compound; case; method; remark; result
hydroxylated α-Al2O3(0001) (15.3 bridging OH/nm²); "band of the bend of CH bonded to two C (mixed with the bend of OH bonded to two Al and Hf; the 5th highest in wavenumber of 7 such; one mode per cell) at the reacting site after the step O-H* + Hf(MeCp)2Me(OMe) → O-Hf(MeCp)2(OMe)* + CH4, A_cell = 1.4 nm²"; GGA-PBEsol; "not checked against measurements; the product may have lower forms"; IIR per cell (E ⊥ surface) 0.5 km/mol
HF2⁻-induced splitting of the Si–N bond of the water-solvated silicon nitride cluster Si(NH2)2F-NHSiH3; 1 further explicit water, etchant at 1 mol/L, associative path; ωB97M-V/C-PCM//B3LYP-D4; "this method missed its lab check; with so few waters the separated reactants lie too high, so the etchant seems too reactive"; "free energy of the adduct INT4 relative to the isolated reactants at 25 °C 33.9 kJ mol⁻¹; TS5 Gibbs free energy w.r.t. reactants at infinite separation (H transfer, 25 °C) 34.3 kJ mol⁻¹; ΔG of the fifth intermediate (adduct) vs. separated reactants at 25 °C 26.2 kJ mol⁻¹; ΔG(separated reactants → product complex) at 25 °C -32.5 kJ mol⁻¹"
gaseous Ga(NMe3)H3; from the crystal with space group R3; rev-vdW-DF2; -; "molecular dipole moment 4.63 D; minimum harmonic wave number 129 cm⁻¹; Ga-N bond length (avg.) 2.156 Å"
AlN(10-10) surface with each top-layer Al capped by one NH2 and each top-layer N by one H; band of the symmetric C-H stretch of CH3 bonded to C (3 modes per cell) at the reacting site after the step N-H* + Hf(NEtMe)4 → N-Hf(NEtMe)3* + HNEtMe, A_cell = 0.9 nm²; GGA-PBEsol; the product may have lower forms; harmonic vibrational frequency (intensity-weighted average) 2940 cm⁻¹
a-HfO2 (6.7 OH/nm²); "reaction O-[C6H11]* + Hf(NMe2)4 → O-Hf(NMe2)3* + [C6H11]NMe2 (Hf(NMe2)4 = tetrakis(dimethylamido)hafnium) at a full inhibitor layer of 3-hexyne (bound by hexyne + H* → C6H11*; 2.5 per nm²), less one molecule per cell,, slab cell with a surface area of 1.19 nm²"; rev-vdW-DF2//r²SCAN+rVV10; "not checked against measurements; one patch of a glass that a learned potential made; the separated products may be too high"; reaction energy between isolated reactants and isolated products -1.02 eV
amorphous InGaZnO4 (cooled at 270 K/ps); "Zn atom (bonded to 4 O; 3.82 Å from the defect) at an O vacancy (charge +2; the missing O was bonded to 2 In and 1 Ga; nearest metals Ga at 1.9 Å, In at 2.4 Å, In at 2.6 Å, Ga at 3.5 Å and Ga at 3.5 Å)"; r²SCAN; "not checked against measurements; a learned potential made the glass; without the cell's charged background, about 0.2 eV higher per unit of positive charge; with the core hole its sign may differ"; "initial-state zinc 1s core-electron binding energy minus its mean value in the film without defects 0.45 eV; Zn 1s binding energy shift in the initial-state approximation, relative to the same atom without the defect 0.19 eV"
thermal ALD of Ir on Ir(211) using IrF6 and N2H4; doses: 10 Pa for 2 s then 100 Pa for 10 s, with 5 s purges; a mean-field microkinetic model on r²SCAN+rVV10//rev-vdW-DF2 (worse than guessing on published processes); "this model missed its lab check; every site acts as a step edge in the model; the window has gaps; near this end, the outcome rests on a by-product's vapour pressure, which is very unsure"; low-temperature edge of the ALD window for temperatures scanned from 50 to 400 °C 50 °C
gaseous SiMe3(acac); name: (acetylacetonato)trimethylsilane; B2GP-PLYP-D3(BJ)//ωB97X-D3(BJ); not checked against measurements; "ionization energy without geometry relaxation 8.82 eV; adiabatic ionisation energy (cation relaxes to weakly associated fragments) 7.13 eV; adiabatic electron affinity (EA_a) 0.18 eV; vertical detachment energy (VDE) of the anion 0.83 eV"
amorphous In-Zn oxide (In:Zn = 1:2); "O atom (neighbours Zn at 1.95 Å (which has 4 O), Zn at 1.95 Å (3 O), Zn at 2.07 Å (4 O), In at 2.09 Å (5 O); 2.42 Å from the defect) at interstitial H (charge 0; as H on metal; nearest metals Zn at 1.7 Å, Zn at 1.8 Å, In at 2.8 Å, Zn at 2.9 Å and Zn at 3.3 Å)"; r²SCAN; "a learned potential made the glass; the structure isn't a minimum in HSE06; this form is never the stable one in HSE06"; "oxygen-17 isotropic hyperfine coupling (HFC) -19.2 MHz; smallest-magnitude principal component of the oxygen-17 hyperfine interaction -2.6 MHz; principal ¹⁷O HFCC (middle in magnitude) -3.0 MHz; largest-magnitude principal value of the ¹⁷O hyperfine tensor -51.8 MHz"
regular O site near the interface of a-Al2O3 deposited on bixbyite In2O3(001); 1.2 Å into the amorphous Al2O3 from interface 1, total charge +1, reaction: O-H → H on another O, sought towards the channel's middle; HSE; "one path at one site in one model; not checked against measurements"; activation energy of the forward reaction 1.20 eV
third transition state in the aqueous cleavage of the Hf-N bond of Hf(NH2)3-NHHf(NH2)3 (a cluster model of a nitrogen-rich nitride of Hf) by H3PO4; "3 further explicit waters, etchant at 1 mol/L, a path on which the metal first binds the new group; at this point: Hf-O forms"; B3LYP-D4/C-PCM; -; "Hf(central)–N(leaving) bond length 2.226 Å; imaginary frequency magnitude 104 cm⁻¹; internuclear distance of the nascent Hf–O bond 3.191 Å; angle θ between the incipient bond and the bond to the leaving group (LG) 71 °"
Mn at the Σ3 (111)[1-10] symmetric tilt grain boundary in fcc Cu; one solute atom per 0.66 nm²; r²SCAN; this method missed its lab check; E_seg,min (from a bulk Cu substitutional site, negative if bound) 0.02 eV
clean W(110); "reaction [C4H11OSi]* + Hf(NMe2)4 → NMe2* + [C4H11OSi]Hf(NMe2)3* (Hf(NMe2)4 = tetrakis(dimethylamido)hafnium) at a full inhibitor layer of methoxytrimethylsilane (bound by SiMe3(OMe) → SiC4H11O* + ½ H2; 2.7 per nm²), slab cell with a surface area of 1.48 nm²"; r²SCAN+rVV10; an unconfirmed saddle; "Bader charge of the reacting W atom at the transition state 0.03 e; Bader charge of the reacting O atom at the transition state -1.41 e; Bader charge of the reacting Hf atom at the transition state 2.42 e; Bader charge of the reacting N atom at the transition state -1.16 e"
amorphous Si3N4 with 4.3×10¹⁴ cm⁻² NH2 and 4.3×10¹⁴ cm⁻² NH; "reaction N-H* + WCl5 → N-WCl4* + HCl at a full inhibitor layer of acetylacetone (enol) (bound by Hacac + NH2* → C5H7O2* + NH3; 3.4 per nm²), less one molecule per cell,, surface cell area 1.16 nm², p = 10 Pa"; transition-state theory on optB88-vdW//r²SCAN+rVV10; "not checked against measurements; from a constrained structure, not a true saddle; its edge-sharing tetrahedra may be unusually reactive; one patch of a glass that a learned potential made; the slab has a lower form; the true top may be higher; with estimated vibrations"; "Arrhenius activation energy of the reaction from the adsorbed state at 400 °C 2.08 eV; log10[k(400 °C)/s⁻¹] for the adsorbed precursor state reacting -2.3; log10 of the reactive sticking probability at 400 °C -7.2"
the gas-phase dissociative ionization e⁻ + AsEt3 → AsEt2 + C2H5⁺ + 2 e⁻; -; ωB97M-V//ωB97X-D3(BJ); not checked against measurements; thermodynamic threshold energy at 0 K 10.62 eV
Si(OEt)4 adsorbed on Si(100)-(2×1), with one H on each dimer atom; associative (non-dissociative) adsorption at 0.85 nm⁻²; r²SCAN+rVV10; not checked against measurements; adsorption energy E_ads (negative = exothermic) -0.56 eV